Computed values

Task: estimate the r2SCAN on HSE06 geometries result for the Sc–H complex ($\mathrm{Sc_{Hf}}$–$\mathrm{H_{i}}$) in ferroelectric orthorhombic HfO$_2$ (charge -1, spin 1/2, about C1 symmetry, nucleus: Hf with 7 O at 2.04 to 2.26 Å, 2.6 Å from the atom with the most spin) (remark: this charge is never the stable one; the electron may be partly the host's own).
Answer: net spin on the atom (in its Voronoi cell) 0.185 electrons

Q: What does DD-PBE0 on HSE06 geometries give for the Au–Cr complex ($\mathrm{Au_{Si}}$–$\mathrm{Cr_{i}}$) in Si (charge -1, spin 2, about Cs symmetry, nucleus: Si with 4 Si at 2.32 to 2.36 Å, 4.83 Å from the atom with the most spin) (remark: sensitive to the k-mesh)?
A: The net spin on the atom (in its Voronoi cell) is 0.032 electrons.

Q: What does PBEsol on HSE06 geometries give for the La–W complex ($\mathrm{La_{Zr}}$–$\mathrm{W_{Hf}}$) in HfZrO$_4$ (Pc) (polar orthorhombic phase, Hf and Zr in alternate (001) planes, charge -3, spin 1, about C1 symmetry, nucleus: Zr with 7 O at 2.06 to 2.22 Å, 3.46 Å from the atom with the most spin)?
A: The net spin on the atom (in its Voronoi cell) is 0.014 electrons.

Q: What does r2SCAN on HSE06 geometries give for the Si–O complex ($\mathrm{Si_{C}}$–$\mathrm{O_{i}}$) in 4H-SiC (P6$_3$mc) (4H polytype, charge +1, spin 1/2, on the quasi-cubic site of C, about C1 symmetry, nucleus: Si with 3 C at 1.85 to 1.90 Å, 1 O at 1.96 Å and 1 Si at 2.28 Å, 2.28 Å from the atom with the most spin) (remark: this charge is never the stable one)?
A: The net spin on the atom (in its Voronoi cell) is 0.173 electrons.

Task: estimate the r2SCAN on HSE06 geometries result for substitutional Pd on the Zr site ($\mathrm{Pd_{Zr}}$) in monoclinic ZrO$_2$ (charge +2, spin 1, about C1 symmetry, nucleus: O with 3 Zr at 2.06 to 2.14 Å, 4.75 Å from the atom with the most spin) (remark: a lower, rearranged state exists).
Answer: net spin on the atom (in its Voronoi cell) 0.082 electrons

Q: What does DD-PBE0 on HSE06 geometries give for the Cl–Si complex ($\mathrm{Cl_{O}}$–$\mathrm{Si_{Al}}$) in α-Al$_2$O$_3$ (charge -1, spin 1/2, about C1 symmetry, nucleus: Si with 3 O at 1.84 to 2.03 Å, part of the defect and with the most spin)?
A: The net spin on the atom (in its Voronoi cell) is 0.553 electrons.

Q: What does HSE06 give for the C–Li complex ($\mathrm{C_{Si}}$–$\mathrm{Li_{i}}$) in alpha-quartz SiO$_2$ (P3$_2$21) (charge 0, spin 1/2, about C1 symmetry, nucleus: Si with 4 O at 1.61 to 1.64 Å, 2.66 Å from the atom with the most spin)?
A: The net spin on the atom (in its Voronoi cell) is 0.005 electrons, the net s spin on the atom (in its PAW sphere) is 0.001 electrons, the net p spin on the atom (in its PAW sphere) is 0.002 electrons and the net d spin on the atom (in its PAW sphere) is 0.002 electrons.

Q: What does PBEsol on HSE06 geometries give for the Al–F complex ($\mathrm{Al_{Sn}}$–$\mathrm{F_{O}}$) in rutile SnO$_2$ (charge +1, spin 1/2, about Cs symmetry, nucleus: Sn with 6 O at 2.03 to 2.24 Å, 2.24 Å from the atom with the most spin)?
A: The net spin on the atom (in its Voronoi cell) is -0.006 electrons.

Q: What does PBEsol on HSE06 geometries give for N on Ge's site next to a vacancy of Ge in diamond-cubic Ge (Fd-3m) (at the measured lattice, charge -2, spin 1/2, about Cs symmetry, nucleus: Ge with 3 Ge at 2.48 to 2.53 Å, with the most spin, mean of 2 alike) (remark: probably depends on the cell's size; sensitive to the k-mesh)?
A: The net spin on the atom (in its Voronoi cell) is 0.121 electrons.

Q: What does DD-PBE0 on HSE06 geometries give for substitutional Bi on the Y site ($\mathrm{Bi_{Y}}$) in cubic Y$_2$O$_3$ (charge +1, spin 1/2, on the Y site with 6 O at a mean 2.28 Å, about S6 symmetry, nucleus: Y with 6 O at 2.24 to 2.33 Å, 4.03 Å from the atom with the most spin, mean of 6 alike) (remark: this charge is never the stable one)?
A: The net spin on the atom (in its Voronoi cell) is 0.002 electrons.

Task: estimate the DD-PBE0 on HSE06 geometries result for C on Si's site next to Hf on Si's site in beta-Si3N4 (P63/m) (charge -1, spin 1/2, about Cs symmetry, nucleus: Si with 4 N at 1.73 to 1.74 Å, 2.65 Å from the atom with the most spin, mean of 2 alike).
Answer: net spin on the atom (in its Voronoi cell) 0.015 electrons

Q: What does HSE06 give for substitutional Nb on the Si site ($\mathrm{Nb_{Si}}$) in zinc-blende SiGe (F$\bar{4}$3m) (an ordered alloy, charge -1, spin 1, about Td symmetry, nucleus: Si with 4 Ge at 2.38 to 2.40 Å, 3.96 Å from the atom with the most spin, mean of 12 alike)?
A: The net spin on the atom (in its Voronoi cell) is 0.014 electrons, the net s spin on the atom (in its PAW sphere) is 0.005 electrons and the net p spin on the atom (in its PAW sphere) is 0.004 electrons.

Task: estimate the HSE06 result for the Ge–Y complex ($\mathrm{Ge_{La}}$–$\mathrm{Y_{La}}$) in A-type La$_2$O$_3$ (charge 0, spin 1/2, about Cs symmetry, nucleus: La with 7 O at 2.38 to 2.72 Å, 3.91 Å from the atom with the most spin, mean of 2 alike) (remark: this charge is never the stable one).
Answer: net spin on the atom (in its Voronoi cell) 0.004 electrons, net d spin on the atom (in its PAW sphere) 0.002 electrons and net f spin on the atom (in its PAW sphere) 0.001 electrons

Task: estimate the PBEsol on HSE06 geometries result for the S–vacancy complex ($\mathrm{S_{P}}$–$\mathrm{Va_{In}}$) in InP (charge 0, spin 1, about Cs symmetry, nucleus: In with 4 P at 2.54 to 2.56 Å, 2.55 Å from the atom with the most spin, mean of 2 alike) (remark: the ground state is unsure).
Answer: net spin on the atom (in its Voronoi cell) 0.006 electrons

Q: What does DD-PBE0 on HSE06 geometries give for Au at a substitutional site ($\mathrm{Au_{C}}$) in C (Fd$\bar{3}$m) (charge +2, spin 1/2, about C3v symmetry, nucleus: Au with 7 C at 1.89 to 2.54 Å, part of the defect, 1.89 Å from the atom with the most spin)?
A: The net spin on the atom (in its Voronoi cell) is 0.163 electrons.

Q: What does HSE06 give for substitutional Sb on the Hf site ($\mathrm{Sb_{Hf}}$) in HfSiO$_4$ (I4$_1$/amd) (charge 0, spin 1/2, about D2d symmetry, nucleus: Hf with 8 O at 2.11 to 2.26 Å, 6.59 Å from the atom with the most spin, mean of 4 alike) (remark: this charge is never the stable one)?
A: The net spin on the atom (in its Voronoi cell) is 0.001 electrons and the net d spin on the atom (in its PAW sphere) is 0.001 electrons.

Q: What does r2SCAN on HSE06 geometries give for the Si–Te complex ($\mathrm{Si_{Ga}}$–$\mathrm{Te_{P}}$) in GaP (charge +1, spin 1/2, about C3v symmetry, nucleus: P with 4 Ga at 2.36 to 2.37 Å, 5.88 Å from the atom with the most spin, mean of 6 alike) (remark: this charge is never the stable one)?
A: The net spin on the atom (in its Voronoi cell) is 0.005 electrons.

Q: What does PBEsol on HSE06 geometries give for the Ga–H complex ($\mathrm{Ga_{As}}$–$\mathrm{H_{i}}$) in GaAs (charge 0, spin 1/2, about Cs symmetry, nucleus: As with 4 Ga at 2.44 to 2.47 Å, 3.95 Å from the atom with the most spin, mean of 2 alike)?
A: The net spin on the atom (in its Voronoi cell) is 0.036 electrons.